Computed values

Task: estimate the r²SCAN+SOC result for a neutral Zn vacancy (site 2 of 4) in Mg3IrZn8 (space group Cm) (36-atom cell, from the pure elements) (remark: doubtful: it includes the strain energy of another functional's geometry).
Answer: E_form 0.76 eV

Q: What does HSE06 hybrid DFT give for the point defect V_Sc^0 (13-fold site) in AuRu2Sc3 (space group P4/mmm, tetragonal) (vs. pure elements, 24 atoms/cell) (remark: doubtful: it includes the strain energy of another functional's geometry)?
A: The E_form is 4.09 eV.

Task: estimate the PET-OMat-S (machine-learned potential) result for the point defect Ga_In^0 (site 1 of 4) in Ga2In2P3As (space group P1, triclinic) (vs. pure elements, 32 atoms/cell).
Answer: E_form -0.34 eV

Task: estimate the AM05 result for the point defect Cu_i^0 in Al5InP6 (space group C222, orthorhombic) (vs. pure elements, 24 atoms/cell) (remark: doubtful: it includes the strain energy of another functional's geometry).
Answer: E_form 1.52 eV

Q: What does MACE-MPA-0 (machine-learned potential) give for the point defect As_P^0 in Ni4CaAsP2 (space group P4/mmm, tetragonal) (vs. pure elements, 32 atoms/cell)?
A: The E_form is 0.64 eV.

Q: What does HSE06 hybrid DFT give for the point defect V_As^0 in RhCaAsF (space group P4/nmm, tetragonal) (vs. pure elements, 32 atoms/cell) (remark: doubtful: it includes the strain energy of another functional's geometry)?
A: The E_form is 1.36 eV.

Task: estimate the GGA-PBEsol result for the point defect V_Te^0 (site 1 of 3) in Zn8SSeTe6 (space group Pmm2, orthorhombic) (vs. pure elements, 32 atoms/cell).
Answer: E_form 3.02 eV

Task: estimate the MACE-MPA-0+D3(BJ) (machine-learned potential) result for a neutral O vacancy (site 2 of 8) in Cd4Sn5GeO16 (space group P-1) (52-atom cell, from the pure elements).
Answer: E_form 3.49 eV

Q: What does HSE06 hybrid DFT give for the point defect Bi_i^0 in BiSnInAu3 (space group R3, rhombohedral) (vs. pure elements, 24 atoms/cell) (remark: doubtful: it includes the strain energy of another functional's geometry)?
A: The E_form is 0.11 eV.

Task: estimate the r²SCAN+D3(BJ) result for the point defect Vac_Sn^0 in SnVS3Te (space group P3m1, trigonal) (vs. pure elements, 24 atoms/cell) (remark: doubtful).
Answer: E_form 5.68 eV

Q: What does r2SCAN meta-GGA give for the point defect V_La^0 in Zn2Ag3La (space group P6/mmm, hexagonal) (vs. pure elements, 36 atoms/cell)?
A: The E_form is 2.53 eV.

Task: estimate the DFT-LDA result for a neutral Al vacancy (next to 4 As) in Al4NAs3 (space group C2) (48-atom cell, from the pure elements) (remark: doubtful: it includes the strain energy of another functional's geometry).
Answer: E_form 2.56 eV